Simulation summary

We ran PET-MAD-S 1.6 (machine-learned potential) on Al3GaAs4 in R3m and found that its mean atomic volume is 23 Å^3/atom.
We ran rVV10 on MoNbS4 in P-6m2 and found that its mean atomic volume is 19 Å^3/atom.
We ran r²SCAN on anatase-type tin dioxide in I41/amd (remark: doubtful: it includes the strain energy of another functional's geometry) and found that its ΔE (vs. Pa-3 phase) is -10.31 meV/atom.
When W2MoTaS8 in P3m1 is calculated with PBE+D3(BJ) (remark: doubtful), the density of states N(E) averaged over approximately E_F ± 0.4 eV is 0.173 states/eV per atom.
We ran GGA-PBE on AlGaO3 in R-3 and found that its crystal density is 5.099 g/cm³, its average nearest-neighbor distance is 1.901 angstrom, its length of lattice vector a is 4.934 angstrom, its unit-cell parameter c is 13.41 angstrom and its mean bond length between the Al site and its 6 nearest neighbours is 1.936 angstrom.
When Ba2SI2 in Ibam (+1.5% uniaxial strain parallel to [010]) is calculated with PET-MAD-S 1.6 (machine-learned potential), the strain energy per atom is 0.828 meV/atom and the applied uniaxial stress (σ > 0 for tension) is 0.394 GPa.
We ran HSE06@PBE on CaSrZrSnO6 in P4/mmm and found that its theoretical smallest direct gap is 4.122 eV.
When WMo2Pt6 in C2/m (ε = -2.4% along [001], all other strain components zero) is calculated with PET-OMat-S (machine-learned potential), the strain energy per atom is 14.59 meV/atom and the applied uniaxial stress (σ > 0 for tension) is -13.15 GPa.